Compound  Case  Method  Remark  Result
gaseous CoBr(CO)2  name: bromodicarbonylcobalt  binary-encounter-Bethe (BEB) theory on Hartree-Fock orbitals with an ωB97M-V threshold  not checked against measurements  electron-impact ionization rate coefficient (Maxwellian electrons, kT = 2 eV) 4.3e-16 m³/s; electron-impact ionization rate coefficient (Maxwellian electrons, kT = 3 eV) 3e-15 m³/s
the reaction SiHCl3* → SiCl3* + H* on Si-terminated CoSi2(111) precovered with 3.6 CO per nm²  1.12 nm² cell  harmonic transition-state theory on optB88-vdW//rev-vdW-DF2  the same calculation in rev-vdW-DF2 missed its lab check on clean surfaces' barriers; may be too fast, as any rise to the separated fragments isn't counted  log10 of the forward rate constant in s⁻¹ (200 °C) 2.8; log10 of the forward rate constant in s⁻¹ (300 °C) 4.5; log10 of the forward rate constant in s⁻¹ (400 °C) 5.7; log10 of the reaction probability per collision from the gas (300 °C, if the layer doesn't block it) -6.4
low-density a-InGaZnO₄ model with ρ = 4.75 g·cm⁻³  O atom (neighbours Zn at 1.91 Å (which has 3 O), In at 2.10 Å (5 O), In at 2.10 Å (4 O); 2.87 Å from the defect) at an O vacancy (charge 0; the missing O was bonded to 2 In, 1 Ga and 1 Zn; nearest metals Zn at 1.8 Å, Ga at 1.9 Å, In at 2.6 Å, In at 2.6 Å and Ga at 3.3 Å), 1 eV smearing, energy calibration from the experimental ZnO peak position  r2SCAN with a full core hole  not checked against measurements; a learned potential made the glass  peak cross-section of the O K-edge absorption (1st of 4 peaks) 1.50 Mb; peak cross-section of the O K-edge absorption (2nd of 4 peaks) 0.55 Mb; peak cross-section of the O K-edge absorption (3rd of 4 peaks) 0.47 Mb; peak cross-section of the O K-edge absorption (4th of 4 peaks) 0.57 Mb
θ-phase TaN(0001) with one monolayer of NH occupying the lattice sites of the next N layer  reaction N-H* + MoO2Cl2 → N-MoO2Cl* + HCl (first ligand exchange), in-plane supercell area 0.89 nm²  RPBE//r2SCAN+rVV10  not checked against measurements; its electronic state is in doubt  reaction energy (from the separated reactants to the separated products) 0.01 eV
solid Fe(C7H3N2)(C5H5) (C7H3N2 has SMILES N#CC1=CC=CC1=C=[N-])  molecular crystal, space group P21/m, Z = 2 in the primitive cell  rev-vdW-DF2  this method missed its lab check on differences between like compounds; probably too high, as the crystal has no thermal expansion or disorder  sublimation entropy at 298 K and 1 bar 210 J/(mol K)
OH-terminated m-HfO₂(001) (7.6 bridging OH nm⁻²)  surface O atom (bonded to H and 2 Hf; donating an H bond to Br; 0.2 Å below the adsorbate-free surface's top heavy atom) beside reacted HBr (split into Br (on Hf) and H (on O)), adsorbed at an areal density of 0.95/nm²  HSE06 ΔSCF on r2SCAN+rVV10 geometries  its lab check passed, but had no case like this; other products may be lower  core-level O 1s binding energy (from the vacuum level of the adsorbate-free surface, calibrated to one measured line) 536.82 eV; core-level O 1s binding-energy shift (relative to the substrate's own line) 1.51 eV
OH-covered β-Ga₂O₃(010) (terminal hydroxyl density 5.8 nm⁻², bridging hydroxyl density 5.8 nm⁻²)  O atom (in CH3O; bonded to C, and to Ga of the surface; accepting an H bond from O) of the adsorbed product of the step OH* + MeOH → OMe* + H2O, adsorbed at an areal density of 0.73/nm²  HSE06 ΔSCF on r2SCAN+rVV10 geometries  not checked against measurements; the product may have lower forms  core-level O 1s binding-energy shift (relative to O bonded to H and C in gaseous MeOH) -2.91 eV
amorphous In-Ga oxide (In:Ga = 1:2)  O atom (bonded to 1 In and 2 Ga; 3.63 Å from the defect) at an O vacancy holding two H (charge +2; as one H on metal and a hydroxyl; the missing O was bonded to 3 Ga; nearest metals Ga at 2.0 Å, Ga at 2.1 Å, Ga at 2.3 Å, Ga at 2.8 Å and Ga at 3.1 Å)  HSE06 on r2SCAN geometries  such values missed their lab check; a learned potential made the glass  quadrupole coupling C_Q of ¹⁷O 5.06 MHz